{"formula": "MoBr adsorbed on Mo(110) precovered with 6.2 Br per nm²", "case": "1.12 nm² cell", "xc": "rev-vdW-DF2", "remark": "this method missed its lab check on clean surfaces; an adsorbed state may be short-lived", "formation energy with Mo(s), HBr(g) and H₂(g) as reference states [eV]": -0.13, "adsorption energy penalty vs. the clean surface (positive = weaker binding) [eV]": 0.81}
{"formula": "N on O's site near the interface of amorphous HfO2 on amorphous InGaZn4O7", "case": "1.9 Å into the amorphous InGaZn4O7 from interface 2, at a site bonded to 1 Ga + 1 In + 2 Zn, Fermi level at the VBM of amorphous InGaZn4O7, against N2 molecules and O2 molecules", "xc": "HISS", "remark": "one site in one model; a nearby site is lower; a lower state of another sort isn't counted; includes a wider rearrangement of the stack; not converged with the cell's size; not checked against measurements", "formation energy, charge state +5 [eV]": -7.49, "formation energy, charge state +4 [eV]": -4.90}
{"formula": "Al(N(CH₃)₂)2 adsorbed on a (101̄1)-oriented, aluminum-terminated Ni₂Al₃ substrate", "xc": "r2SCAN+rVV10//rev-vdW-DF2", "remark": "the same calculation in rev-vdW-DF2 missed its lab check", "formation energy ΔEf with respect to solid aluminum and gaseous CH₄, NH₃ and H₂ [eV]": 1.57}
{"formula": "HCO* on CO-precovered Ru(101̄5), 8.9 CO nm⁻²", "case": "1.35 nm² surface supercell", "xc": "optB88-vdW//rev-vdW-DF2", "remark": "the same calculation in rev-vdW-DF2 missed its lab check on clean surfaces; the layer rearranges into a higher form than its reference, and a lower one may exist; the search may have missed a lower arrangement of the layer", "E_f [CH₄(g)/H₂O(g)/H₂(g) reference] [eV]": 1.57, "adsorption energy penalty vs. the clean surface (positive = weaker binding) [eV]": 0.86}
{"formula": "CH3CH2C adsorbed on Si-terminated Mo5Si3(110)", "xc": "rev-vdW-DF2", "remark": "this method missed its lab check", "reaction energy of formation from gaseous CH₄ and gaseous H₂ [eV]": 1.88}
{"formula": "Al(CH3CH(CH2)CH3)Cp adsorbed on Al-terminated D023-ZrAl3(110)", "xc": "r2SCAN+rVV10//rev-vdW-DF2", "remark": "the same calculation in rev-vdW-DF2 missed its lab check; some starts fell apart, so it may be short-lived", "formation energy with Al(s), CH₄(g) and H₂(g) as reference states [eV]": 8.10}
{"formula": "HCO on Ir(111) precovered with C5HF6O2 (hfac) at 1.9 per nm²", "case": "1.61 nm² cell, hfac: hexafluoroacetylacetonate", "xc": "rev-vdW-DF2", "remark": "this method missed its lab check on clean surfaces", "E_f [CH₄(g)/H₂O(g)/H₂(g) reference] [eV]": 1.21}
{"formula": "CHCHCHCHCHC on Pt(111)", "xc": "optB88-vdW//rev-vdW-DF2", "remark": "the same calculation in rev-vdW-DF2 missed its lab check", "reaction energy of formation from gaseous CH₄ and gaseous H₂ [eV]": 5.92}
{"formula": "atomic H adsorbed on Si-terminated IrSi(011) (axes b < a < c) precovered with 2.5 CH2CHCH2 per nm²", "case": "1.57 nm² cell", "xc": "optB88-vdW//rev-vdW-DF2", "remark": "the same calculation in rev-vdW-DF2 missed its lab check on clean surfaces", "ΔEf (vs. H₂(g)) [eV]": -0.55, "adsorption energy penalty vs. the clean surface (positive = weaker binding) [eV]": -0.26}
{"formula": "Hf substituting for In near the a-HfO₂/a-In₂O₃ interface", "case": "1.6 Å into the amorphous In2O3 from interface 1, at a site bonded to 6 O, Fermi level at the VBM of amorphous In2O3, against hcp Hf and tetragonal In", "xc": "HISS", "remark": "one site in one model; a hybrid's energy for a metal is a doubtful reference; not checked against measurements", "formation energy, charge state +1 [eV]": -9.15}
{"formula": "germanium vacancy close to the interface between SiO₂ and Si₀.₇₅Ge₀.₂₅(110) strained to the Si lattice constant", "case": "2.8 Å into the Si0.75Ge0.25 from interface 1, at a site bonded to 4 Si, Fermi level at the VBM of Si0.75Ge0.25, against Ge", "xc": "HISS", "remark": "one site in one model; the defect moves or rebonds away from this site; not checked against measurements", "formation energy, charge state +2 [eV]": 4.70}
{"formula": "cyclo[C(CH)CHCHCHCH] adsorbed on Rh(100)", "xc": "rev-vdW-DF2", "remark": "this method missed its lab check", "reaction energy of formation from gaseous CH₄ and gaseous H₂ [eV]": 4.59}
{"formula": "C substituting for Si near the interface of SiO₂ on Si₃N₄", "case": "1.8 Å into the amorphous SiO2 from interface 2, at a site bonded to 1 N + 3 O, Fermi level at the VBM of amorphous Si3N4, against graphite and Si", "xc": "HISS", "remark": "one site in one model; includes a wider rearrangement of the stack; its depth differs with its charge; not checked against measurements", "formation energy, charge state -1 [eV]": 10.39, "formation energy, charge state -2 [eV]": 13.91}
{"formula": "SiH₃SiHSiH₃* on CsCl-structured RuSi(110), Ru/Si-terminated, precovered with 14.4 Si nm⁻²", "case": "0.97 nm² surface supercell", "xc": "r2SCAN+rVV10//rev-vdW-DF2", "remark": "the same calculation in rev-vdW-DF2 missed its lab check on clean surfaces; the surface itself rearranges", "reaction energy of formation from gaseous SiH₄ and gaseous H₂ [eV]": -0.56}
{"formula": "Cl_O in low-density a-InGaZnO₄ (5.24 g/cm³)", "case": "O site, originally CN = 4 with r(O–Ga) = 1.86, 1.90 Å and r(O–Zn) = 2.03, 2.27 Å, EC − EF = 0, w.r.t. ½Cl₂ and ½O₂", "xc": "DFT (r2SCAN)", "remark": "a learned potential made the glass; not checked against measurements; one site in one model; it settled at another place or with other bonds; includes a lasting rearrangement of the glass", "formation energy of the defect in the +1 charge state [eV]": 1.35}
{"formula": "interstitial H atom in the vicinity of the a-La₂O₃/a-SiO₂ interface", "case": "d = 3.5 Å from interface 2 into a-SiO₂, bonding: 1 O (q = +1), 1 Si (q = -1), EF = VBM of a-La₂O₃, reference: molecular H₂", "xc": "DFT (r2SCAN)", "remark": "one site in one model; not checked against measurements", "formation energy, charge state 0 [eV]": 2.27}
{"formula": "Ru(Me-amd) adsorbed on Al/Ru-terminated RuAl(110)", "case": "Me-amd: N,N'-dimethylacetamidinate", "xc": "rev-vdW-DF2", "remark": "this method missed its lab check", "formation energy ΔEf with respect to solid ruthenium and gaseous CH₄, NH₃ and H₂ [eV]": 4.19}
{"formula": "cyclo[C(CH₃)(SiH)CHCHCHCH] on Si-terminated ZrSi₂(021) (c < a < b)", "xc": "optB88-vdW//rev-vdW-DF2", "remark": "the same calculation in rev-vdW-DF2 missed its lab check", "E_f [CH₄(g)/SiH₄(g)/H₂(g) reference] [eV]": 5.36}
{"formula": "Ni(CH₂CHCH) adsorbed on Ni-terminated δ-Ni₂Si(100) (axes b < a < c) precovered with 8.6 SiCl per nm²", "case": "1.05 nm² surface supercell", "xc": "r2SCAN+rVV10//rev-vdW-DF2", "remark": "the same calculation in rev-vdW-DF2 missed its lab check on clean surfaces; the layer rearranges into a higher form than its reference, and a lower one may exist; the layer has a lower arrangement that the search missed", "formation energy with Ni(s), CH₄(g) and H₂(g) as reference states [eV]": 4.81, "adsorption energy penalty vs. the clean surface (positive = weaker binding) [eV]": 1.80}
{"formula": "Al substituting for Zr near the a-ZrO₂/a-Al₂O₃ interface", "case": "2.7 Å into the amorphous ZrO2 from interface 1, at a site bonded to 8 O, Fermi level at the VBM of amorphous ZrO2, against fcc Al and hcp Zr", "xc": "HISS", "remark": "one site in one model; includes a wider rearrangement of the stack; a hybrid's energy for a metal is a doubtful reference; not checked against measurements", "formation energy, charge state +1 [eV]": 2.30}
{"formula": "W(CH3) adsorbed on Si-terminated tetragonal WSi2(112) precovered with 4.8 CH per nm²", "case": "1.24 nm² cell", "xc": "rev-vdW-DF2", "remark": "this method missed its lab check on clean surfaces; the surface itself rearranges", "formation energy with W(s), CH₄(g) and H₂(g) as reference states [eV]": 0.87, "adsorption energy penalty vs. the clean surface (positive = weaker binding) [eV]": -0.12}
{"formula": "V_O defect in the interface region of Al₂O₃ on Ge(001)", "case": "6.0 Å into the amorphous Al2O3 from interface 1, the upper (001) face of Ge against Al2O3, at a site bonded to 3 Al, Fermi level at the VBM of Ge, against O2 molecules", "xc": "hybrid DFT (HSE06)", "remark": "one site in one model; includes a wider rearrangement of the stack; not converged with the cell's size; a lower structure may be missing; not checked against measurements", "formation energy, charge state +2 [eV]": 1.69}
{"formula": "near-interface H interstitial in Si₂N₂O/Si(001)", "case": "1.3 Å deep on the Si side of interface 2, 2 Si bonds for q = +1, 1 Si bonds for q = -1, EF = E_VBM(Si), μ from H₂ molecules", "xc": "HISS", "remark": "one site in one model; not checked against measurements", "formation energy, charge state +1 [eV]": -0.06, "formation energy, charge state 0 [eV]": 0.95, "formation energy, charge state -1 [eV]": 2.33}
{"formula": "interstitial Si near the interface of Si4O5N2 on Si(001)", "case": "1.2 Å into the Si from interface 1, bonded to 1 N + 1 O + 1 Si at charge +2, bonded to 1 N + 3 Si at charge 0, Fermi level at the VBM of Si, against Si", "xc": "HISS", "remark": "one site in one model; not checked against measurements", "formation energy, charge state +2 [eV]": 2.22, "formation energy, charge state +1 [eV]": 2.95, "formation energy, charge state 0 [eV]": 3.44}
{"formula": "CHOH adsorbed on Al/Cu-terminated θ-CuAl2(101)", "xc": "RPBE//rev-vdW-DF2", "remark": "the same calculation in rev-vdW-DF2 missed its lab check", "E_f [CH₄(g)/H₂O(g)/H₂(g) reference] [eV]": 2.50}
{"formula": "interstitial In near the interface of amorphous SiO₂ on amorphous InGaZnO₄ (model 2)", "case": "3.7 Å into the amorphous SiO2 from interface 2, bonded to 4 O at charge +3, bonded to 1 O at charge +1, Fermi level at the VBM of amorphous InGaZnO4, against tetragonal In", "xc": "DFT (r2SCAN)", "remark": "one site in one model; not checked against measurements", "formation energy, charge state +1 [eV]": -2.43}
{"formula": "interstitial F atom in the vicinity of the a-Al₂O₃/a-InGaZnO₄ interface", "case": "0.2 Å into the amorphous Al2O3 from interface 1, bonded to 2 Al at charge +1, bonded to 3 Al at charge -1, Fermi level at the VBM of amorphous InGaZnO4, against F2 molecules", "xc": "DFT (r2SCAN)", "remark": "one site in one model; not checked against measurements", "formation energy, charge state -1 [eV]": -1.26}
{"formula": "interstitial N atom in the vicinity of the a-Al₂O₃/a-InGa₃Zn₂O₈ interface", "case": "0.7 Å into the amorphous InGa3Zn2O8 from interface 2, bonded to 1 In + 2 O at charge +3, bonded to 1 Ga + 1 O + 2 Zn at charge -1, Fermi level at the VBM of amorphous InGa3Zn2O8, against N2 molecules", "xc": "HISS", "remark": "one site in one model; not checked against measurements", "formation energy, charge state 0 [eV]": 3.00, "formation energy, charge state -1 [eV]": 6.85}
{"formula": "O vacancy near an interface of the HfO₂/SiO₂/Si(001) stack", "case": "1.8 Å into the amorphous HfO2 from interface 3, the second interface of SiO2 with HfO2, at a site bonded to 3 Hf, Fermi level at the VBM of Si, against O2 molecules", "xc": "DFT (r2SCAN)", "remark": "one site in one model; a lower structure may be missing; not checked against measurements", "formation energy, charge state +2 [eV]": 5.25}
{"formula": "near-interface Ga vacancy, HfO₂ on (0001) GaN", "case": "1.6 Å into the GaN from interface 2, the N face, (000-1), of GaN against HfO2, at a site bonded to 4 N, Fermi level at the VBM of GaN, against α-Ga", "xc": "hybrid DFT (HSE06)", "remark": "one site in one model; includes a wider rearrangement of the stack; not converged with the cell's size; a hybrid's energy for a metal is a doubtful reference; not checked against measurements", "formation energy, charge state +3 [eV]": -0.73, "formation energy, charge state +2 [eV]": 0.17, "formation energy, charge state +1 [eV]": 1.60, "formation energy, charge state 0 [eV]": 3.49, "formation energy, charge state -1 [eV]": 5.85, "formation energy, charge state -2 [eV]": 9.27}
{"formula": "H interstitial near the SiO₂/GaN(11̄00) interface", "case": "1.3 Å into the GaN from interface 2, bonded to 1 N at charge +1, bonded to 3 Ga at charge -1, Fermi level at the VBM of GaN, against H2 molecules", "xc": "DFT (r2SCAN)", "remark": "one site in one model; not checked against measurements", "formation energy, charge state +1 [eV]": -0.51}
{"formula": "a Si vacancy near the interface of SiO2 on relaxed Si0.5Ge0.5(001)", "case": "4.9 Å into the Si0.5Ge0.5 from interface 2, at a site bonded to 2 Ge + 2 Si, Fermi level at the VBM of Si0.5Ge0.5, against Si", "xc": "hybrid DFT (HSE06)", "remark": "one site in one model; not checked against measurements", "formation energy, charge state 0 [eV]": 2.80}